Calculated properties

Formula, Space group, System, Method, Remark, Result
Ge, Fd-3m, "B on an interstitial site at the Shockley partial with a 30° angle between Burgers vector and dislocation line, Burgers vector 1/6⟨112⟩, line along ⟨110⟩, glide plane (111), core structure: glide set, with its core atoms paired along the line, one defect per 16.1 Å of line", DFT (r2SCAN), this method missed its lab check in Si, "Eb to the dislocation (Eb > 0 attractive), EF − E_VBM = 0.09 eV 1.42 eV; Eb to the dislocation (Eb > 0 attractive), EF − E_VBM = 0.23 eV 1.70 eV"
GaAs, F-43m, "Se on As's site at the Ga core of the Lomer edge dislocation, Burgers vector 1/2⟨110⟩, line along ⟨110⟩, glide plane (001), core structure: 5/7 ring, one defect per 16.0 Å of line", HSE06 on r2SCAN geometries, "the same calculation in r2SCAN missed its lab check in Si; includes the potential of a charged line, which depends on the cell; the crystal between the cell's cores is strongly sheared", binding energy to the dislocation in charge state +1 (positive = attractive) 0.86 eV
GaSb, F-43m, "Cd_Ga substitutional defect at a 90° Shockley partial with Sb core, Burgers vector 1/6⟨112⟩, line along ⟨110⟩, glide plane (111), core structure: glide set, with the double-period reconstruction, one defect per 17.3 Å of line", DFT (r2SCAN), "this method missed its lab check in Si; includes the potential of a charged line, which depends on the cell", binding energy to the dislocation in charge state -1 (positive = attractive) 0.60 eV
SiC, F-43m, "substitutional S on the C site at the C-core 90° Shockley partial, Burgers vector 1/6⟨112⟩, line along ⟨110⟩, glide plane (111), core structure: glide set, with the double-period reconstruction, one defect per 12.3 Å of line", DFT (r2SCAN), this method missed its lab check in Si, binding energy to the dislocation in charge state +2 (positive = attractive) 0.90 eV
Mo, Im-3m, "Fe on Mo's site at the 1/2⟨111⟩ 71° mixed dislocation, Burgers vector 1/2⟨111⟩, line along ⟨111⟩, glide plane (110), one defect per 8.1 Å of line", RPBE on PBEsol geometries, the same calculation in r2SCAN missed its lab check in other metals, dislocation binding energy Eb (Eb > 0 means attraction) 0.82 eV